Calculations on a Ga atom (bonded to 4 O; 3.85 Å from the defect) at an O vacancy holding one H (charge +1; as H on metal; the missing O was bonded to 2 Ga and 1 Zn; nearest metals Ga at 1.8 Å, Zn at 1.8 Å, Ga at 2.9 Å, Zn at 3.8 Å and Ga at 3.9 Å) in a-InGaZnO4 with LAK on r²SCAN geometries (remark: such values missed their lab check; a learned potential made the glass) yield a gallium-71 quadrupolar coupling C_Q of 11.0 MHz.